compound & symmetry & system & theory & shear modulus G [GPa] & E [GPa] \\
\hline
Sc₂Ti₂N₃ & C2/m & - & DFT-r2SCAN & 138 & 333 \\
Ti3MnFe2Co2 & R-3m & - & DFT-r2SCAN & 90 & 228 \\
Na₂Ba₃ & I4/mmm & - & r2SCAN+rVV10 & 5 & 12 \\
Mg₃PtCu₂ & P3̄m1 & - & DFT-r2SCAN & 37 & 97 \\
GaSiO₃ & P3̄1m & - & DFT-r2SCAN & 80 & 205 \\
cubic SnWO₄ & - & - & DFT-r2SCAN & 17 & 40 \\
Ca₃SnSe₄ & P4/mmm & - & DFT-r2SCAN & 33 & 81 \\
HgCd₂S₃ & Cc & - & r2SCAN+rVV10 & 15 & 42 \\
Ca₂ScRuO₆ & P2₁/c & - & DFT-r2SCAN & 91 & 231 \\
Ga2Sn2Se5 & Pna21 & - & DFT-r2SCAN & 14 & 36 \\
Cd₂ZnSe₂S & Imm2 & - & r2SCAN+rVV10 & 19 & 52 \\
ordered Hf₀.₂₅Zr₀.₇₅N & P3̄m1 & - & DFT-r2SCAN & 182 & 442 \\
A15 Mo3Ge & Pm-3n & - & DFT-r2SCAN & 127 & 327 \\
CuV2Te4 & C2/m & - & DFT-r2SCAN & 23 & 62 \\
Ca₃AlAs₃ & Pnma & - & r2SCAN+rVV10 & 34 & 85 \\
TaNbCo & Fmmm & - & DFT-r2SCAN & 73 & 199 \\
Sc₂PtSn & P2₁/m & - & DFT-r2SCAN & 49 & 127 \\
Y₂AgHg & Fm3̄m & - & DFT-r2SCAN & 29 & 77 \\
PuIn₂Sb & P4/mmm & - & DFT-r2SCAN & 26 & 68 \\
Ba₄Nb₂₅O₄₀ & P2/m & - & DFT-r2SCAN & 87 & 226 \\
Sc2BiTe & R-3m & - & DFT-r2SCAN & 37 & 94 \\
Ti3Ge2 & P4/mbm & - & DFT-PBEsol & 97 & 238 \\
Y4BTe3 & Cmmm & - & DFT-r2SCAN & 41 & 103 \\
ZrTi3N4 & Cmmm & - & DFT-r2SCAN & 183 & 451 \\
NiZnSb & F4̄3m & - & DFT-r2SCAN & 43 & 114 \\
Rb₂GeF₆ & P6₃mc & - & r2SCAN+rVV10 & 14 & 37 \\
YAuGe & P63mc & - & DFT-r2SCAN & 48 & 125 \\
kesterite Ag₂ZnSiS₄ & - & - & r2SCAN+rVV10 & 17 & 47 \\
BaY2Te4 & Pnma & - & DFT-r2SCAN & 22 & 56 \\
V₆PdGa & Pm3̄ & spin-paired calculation & DFT-r2SCAN & 84.2 & 221 \\
SrTaF7 & P21/m & - & DFT-r2SCAN & 31 & 80 \\
YAu3Ga2 & C2/m & - & DFT-r2SCAN & 32 & 88 \\